DFT results

* O2_ads → 2 O_ads on Ru(0001) (preadsorbed acac, 1.9 nm⁻²), 1.59 nm² cell, acac: acetylacetonate: harmonic transition-state theory on optB88-vdW//rev-vdW-DF2 (remark: the same calculation in rev-vdW-DF2 missed its lab check on clean surfaces' barriers; an adsorbed state may be short-lived; no saddle, as the path falls straight to the products) log10 of the forward rate constant in s⁻¹ at 200 °C 11.3, log10 of the forward rate constant in s⁻¹ at 300 °C 11.6, log10 of the forward rate constant in s⁻¹ at 400 °C 11.7
* reaction Mo(C6H6)2* + O* → Mo(cyclo[CCHCHCHCHCH])(C6H6)* + OH* on Mo(110): harmonic transition-state theory on optB88-vdW//rev-vdW-DF2 (remark: the same calculation in rev-vdW-DF2 missed its lab check on barriers) log10 of the forward rate coefficient in s⁻¹ per surface site at 200 °C, for unit coverages of the reactants -1.1, log10 of the forward rate coefficient in s⁻¹ per surface site at 300 °C, for unit coverages of the reactants 1.3, log10 of the forward rate coefficient in s⁻¹ per surface site at 400 °C, for unit coverages of the reactants 3.0, log10 of the backward rate constant in site⁻¹ s⁻¹ at 300 °C and unit coverages -19.1
* reaction Ir(EtCp)(cod)* → Ir(cyclo[C(CHCH3)CHCHCHCH])(cod)* + H* on Ir(111) precovered with 5.6 NH per nm², 1.61 nm² cell, cod: 1,5-cyclooctadiene: harmonic transition-state theory on r²SCAN+rVV10//rev-vdW-DF2 (remark: the same calculation in rev-vdW-DF2 missed its lab check on clean surfaces' barriers; the layer has a lower arrangement that the search missed; the layer rearranges into a lower form than its reference; the search may have missed a lower arrangement of the layer; may be too fast, as any rise to the separated fragments isn't counted) log10 of the forward rate constant in s⁻¹ at 200 °C -0.3, log10 of the forward rate constant in s⁻¹ at 300 °C 2.1, log10 of the forward rate constant in s⁻¹ at 400 °C 3.8, log10 of the probability of reaction per impinging gas molecule at 300 °C, provided the layer does not block it -4.4
* TiSi2(131) surface step CHNH2(ad) → CHNH(ad) + H(ad) (Strukturbericht C54, Si/Ti-terminated, cell edges a < b < c): harmonic transition-state theory on RPBE//rev-vdW-DF2 log10 of the forward rate constant in s⁻¹ at 200 °C 3.2, log10 of the forward rate constant in s⁻¹ at 300 °C 4.9, log10 of the forward rate constant in s⁻¹ at 400 °C 6.2, log10 of the backward rate constant in site⁻¹ s⁻¹ at 300 °C and unit coverages 4.2